Simulation summary

Formula, Space group, Functional, Remark, Result
(011) orthorhombic NaLi6Au5 surface, Immm, DFT-r2SCAN, -, work function 2.5 eV
(331) cubic Pd6CuSb surface, Fm-3m, DFT-r2SCAN, -, surface energy 1.5 J/m2
SrCuSeF, P4/nmm, "the study of doping limits (r2SCAN, against HSE06's band edges)", -, n-type doping limit below the conduction-band bottom 1.682 eV
(112) tetragonal MnFePd6 surface, P4/mmm, "the study of a molecule's splitting in DFT (r2SCAN, on a path from the gas that only a learned potential relaxed)", on (112), barrier to splitting gaseous H2 in r2SCAN 0 eV